Computed values

[HSE] orthorhombic Ir1 Rh2 (space group Immm): DOS near EF (about ±0.2 eV) = 0.789 states/eV per atom, avg. Fermi velocity vF = 6.026 10⁵ m/s
[DFT-LDA] Rh7Ga (space group Fm-3m), +2.4% uniaxial strain along [001], other dimensions held: DOS near EF (about ±0.2 eV) = 1.125 states/eV per atom
[GGA-PBEsol] Nb2Ge (space group P4/nmm): DOS near EF (about ±0.2 eV) = 0.545 states/eV per atom, orientationally averaged unscreened plasma frequency = 4.372 eV, unscreened plasma energy in the basal plane = 4.731 eV, unscreened plasma frequency along c = 3.544 eV, ρ × λ (directional average) = 13.26 10⁻¹⁶ Ω m², resistivity–mean free path product in the basal plane = 12.04 10⁻¹⁶ Ω m²
[WC] cubic F6 Rb1 Tc1 (space group Fm-3m), +2% biaxial strain in the (110) plane (remark: doubtful: the average over energy may be far from the value at the Fermi level itself, and can even change the other way): DOS near EF (about ±0.2 eV) = 2.087 states/eV per atom
[r²SCAN] rhombohedral Cl1 La2 N1 (space group R-3m), on the lattice of La2CCl: DOS near EF (about ±0.2 eV) = 0.286 states/eV per atom, avg. Fermi velocity vF = 3.598 10⁵ m/s, orientationally averaged unscreened plasma frequency = 2.079 eV, unscreened plasma energy in the basal plane = 2.513 eV, ρ × λ (directional average) = 49.51 10⁻¹⁶ Ω m², resistivity–mean free path product in the basal plane = 34.75 10⁻¹⁶ Ω m²
[GGA-PBEsol] orthorhombic C1 N2 Nb2 Ta2 (space group Imm2): DOS near EF (about ±0.2 eV) = 0.442 states/eV per atom, shear modulus (VRH average) = 161.5 GPa, Young's modulus (Voigt–Reuss–Hill average) = 410.7 GPa, isotropic Poisson ratio (VRH) = 0.271, polycrystalline longitudinal sound velocity = 6.617 km/s, polycrystalline shear wave velocity = 3.706 km/s
[HSE] trigonal Au1 In1 Pd4 (space group P3m1): DOS near EF (about ±0.2 eV) = 0.542 states/eV per atom
[DFT-LDA] HfTa2 (space group P-6m2), on the lattice of HfZr2: DOS near EF (about ±0.2 eV) = 1.310 states/eV per atom, avg. Fermi velocity vF = 3.203 10⁵ m/s
[GGA-PBEsol] tetragonal Cu1 Gd1 Ge2 Mn1 (space group I-4m2): DOS near EF (about ±0.2 eV) = 0.527 states/eV per atom, spin polarisation in the vicinity of the Fermi level = -28.32 %, shear modulus (VRH average) = 57.25 GPa, Young's modulus (Voigt–Reuss–Hill average) = 145.5 GPa, stiffness matrix element C11 = 172.0 GPa, stiffness matrix element C12 = 55.27 GPa
[LDA (VWN)] C40 TaSi2 (space group P6422): DOS near EF (about ±0.2 eV) = 0.357 states/eV per atom
[DFT-LDA] orthorhombic Al4 Ga2 Sr1 (space group Cmmm): DOS near EF (about ±0.2 eV) = 0.447 states/eV per atom
[HISS] NiAs-type TiSe, -2% biaxial strain in the (11-20) plane: DOS near EF (about ±0.2 eV) = 0.241 states/eV per atom, mean in-plane stress (negative in compression) = -3.775 GPa